Computed values

gallium(III) phosphide [R-3m], (10-10) biaxial strain, ε = -0.8% by mBJ → hole conductivity effective mass (directional harmonic mean) 0.320 m₀ [expt.: unstrained GaP (F-43m): hole mass = 0.5 m_e (298 K)]
monoclinic yttrium niobate, ε_[001] = +2.25%, uniaxial by DFT-PBEsol → hole conductivity effective mass (directional harmonic mean) 1.716 m₀, elastic strain energy 4.067 meV per atom, σ (uniaxial, tension positive) 4.605 GPa
ordered In0.4Ga0.2Al0.4P [R3m] by DFT-r2SCAN → hole conductivity effective mass (directional harmonic mean) 0.286 m₀
ordered Al0.75Ga0.25Sb0.5As0.5 [Fmm2], (001) biaxial strain, ε = +0.8% by LAK → hole conductivity effective mass (directional harmonic mean) 0.194 m₀
clinopyroxene MgGeO3 [C2/c], +3% uniaxial strain along [001] by DFT-PBE → hole conductivity effective mass (directional harmonic mean) 2.165 m₀, elastic strain energy 5.851 meV per atom, σ (uniaxial, tension positive) 5.785 GPa
Zn5S4Se [I-4m2] by DFT-PBEsol → hole conductivity effective mass (directional harmonic mean) 0.354 m₀
ordered Mg0.25Cd0.25Zn0.5O [C2], C2-ordered by DFT (LDA) → hole conductivity effective mass (directional harmonic mean) 0.592 m₀, energy relative to the Amm2 ordering -10.58 meV per atom
ordered Zr0.25Ti0.75O2 [C222] by DFT-PBEsol (remark: doubtful) → hole conductivity effective mass (directional harmonic mean) 2.377 m₀
selenium [P3121] by PBE+D3(BJ) → hole conductivity effective mass (directional harmonic mean) 0.234 m₀, shear modulus (VRH average) 18.96 GPa, Young's modulus (Voigt–Reuss–Hill average) 46.26 GPa, elastic stiffness c11 35.66 GPa, elastic stiffness c12 9.30 GPa [expt.: hole mass = 1.4 m_e (trigonal, density-of-states), shear modulus = 6.6 GPa (trigonal gray, polycrystal), Young's modulus = 23.4 GPa (trigonal, isotropic value calculated from elastic data), C11 = 18.7 GPa (hexagonal, single crystal, 300 K), C12 = 7.3 GPa (trigonal, single crystal, 298 K)]
Ti2N2O [Cmc21] by DFT-r2SCAN (remark: doubtful) → hole conductivity effective mass (directional harmonic mean) 1.883 m₀
open-framework silicon (Si24), uniaxial [010] strain of -3.6%, laterally clamped by DFT-PBE → hole conductivity effective mass (directional harmonic mean) 0.297 m₀, elastic strain energy 17.79 meV per atom, σ (uniaxial, tension positive) -7.288 GPa [expt.: unstrained Si (phase not stated): hole mass = 0.56 m_e (4.2 K)]
In3GaAlAs5 [Cm] by LAK → hole conductivity effective mass (directional harmonic mean) 0.128 m₀